rhombohedral NaIn$_{2}$BiI$_{6}$ in R3 / HISS / softest optical mode frequency at q = 0 (negative if unstable) 28.88 cm⁻¹
hexagonal TiAlSi in P$\bar{6}$2m / PET-OMAD-S (machine-learned potential) / softest optical mode frequency at q = 0 (negative if unstable) 181.0 cm⁻¹